DFT results

When Sc2Nb3Ge4 (Pnma, orthorhombic) is calculated with r2SCAN, the mean atoms-in-molecules (AIM) basin volume for Sc is 11.5 Å^3, the mean atoms-in-molecules (AIM) basin volume for Nb is 16.1 Å^3 and the mean atoms-in-molecules (AIM) basin volume for Ge is 21.9 Å^3.
When KSbP2Se6 (P21, monoclinic) is calculated with r²SCAN+rVV10, the mean atoms-in-molecules (AIM) basin volume for K is 21.3 Å^3, the mean atoms-in-molecules (AIM) basin volume for Sb is 23.7 Å^3, the mean atoms-in-molecules (AIM) basin volume for P is 15.1 Å^3 and the mean atoms-in-molecules (AIM) basin volume for Se is 33.2 Å^3.
When La2Mg3Ag2 (C2/m, monoclinic) is calculated with r2SCAN, the mean atoms-in-molecules (AIM) basin volume for La is 28.1 Å^3, the mean atoms-in-molecules (AIM) basin volume for Mg is 14.2 Å^3 and the mean atoms-in-molecules (AIM) basin volume for Ag is 40.6 Å^3.
We ran r2SCAN on VCo6Ga5 (Cmmm, orthorhombic) and found that its mean atoms-in-molecules (AIM) basin volume for V is 9.4 Å^3, its mean atoms-in-molecules (AIM) basin volume for Co is 12.1 Å^3 and its mean atoms-in-molecules (AIM) basin volume for Ga is 11.7 Å^3.
When Ca3Pd2Ge4 (C2/m, monoclinic) is calculated with r2SCAN, the mean atoms-in-molecules (AIM) basin volume for Ca is 14.0 Å^3, the mean atoms-in-molecules (AIM) basin volume for Pd is 23.6 Å^3 and the mean atoms-in-molecules (AIM) basin volume for Ge is 25.1 Å^3.
When ordered CaAuIn1.5Ga0.5 (Cm, monoclinic) is calculated with r2SCAN, the mean atoms-in-molecules (AIM) basin volume for Ca is 14.4 Å^3, the mean atoms-in-molecules (AIM) basin volume for Au is 28.2 Å^3, the mean atoms-in-molecules (AIM) basin volume for In is 25.2 Å^3 and the mean atoms-in-molecules (AIM) basin volume for Ga is 20.0 Å^3.
We ran r2SCAN on Ba2AgSi3 (Fddd, orthorhombic) and found that its mean atoms-in-molecules (AIM) basin volume for Ba is 27.9 Å^3, its mean atoms-in-molecules (AIM) basin volume for Ag is 26.0 Å^3 and its mean atoms-in-molecules (AIM) basin volume for Si is 26.0 Å^3.
When Hf2ZrNiPd3As4 (Pm) is calculated with r2SCAN, the mean atoms-in-molecules (AIM) basin volume for Hf is 13.7 Å^3, the mean atoms-in-molecules (AIM) basin volume for Zr is 13.9 Å^3, the mean atoms-in-molecules (AIM) basin volume for Ni is 13.5 Å^3, the mean atoms-in-molecules (AIM) basin volume for Pd is 17.8 Å^3 and the mean atoms-in-molecules (AIM) basin volume for As is 20.9 Å^3.
When YIrSi (P21/c) is calculated with r2SCAN, the mean atoms-in-molecules (AIM) basin volume for Y is 14.6 Å^3, the mean atoms-in-molecules (AIM) basin volume for Ir is 26.3 Å^3 and the mean atoms-in-molecules (AIM) basin volume for Si is 15.0 Å^3.
We ran r2SCAN on Ag5ZnAl6 (Cmmm, orthorhombic) and found that its mean atoms-in-molecules (AIM) basin volume for Ag is 19.9 Å^3, its mean atoms-in-molecules (AIM) basin volume for Zn is 15.9 Å^3 and its mean atoms-in-molecules (AIM) basin volume for Al is 13.5 Å^3.
When RbTlIrF6 (P-31c) is calculated with r2SCAN, the mean atoms-in-molecules (AIM) basin volume for Rb is 26.2 Å^3, the mean atoms-in-molecules (AIM) basin volume for Tl is 31.6 Å^3, the mean atoms-in-molecules (AIM) basin volume for Ir is 12.4 Å^3 and the mean atoms-in-molecules (AIM) basin volume for F is 14.9 Å^3.
We ran r2SCAN on ZnTaNbO6 (P21212, orthorhombic) and found that its mean atoms-in-molecules (AIM) basin volume for Zn is 8.7 Å^3, its mean atoms-in-molecules (AIM) basin volume for Ta is 9.3 Å^3, its mean atoms-in-molecules (AIM) basin volume for Nb is 9.3 Å^3 and its mean atoms-in-molecules (AIM) basin volume for O is 12.5 Å^3.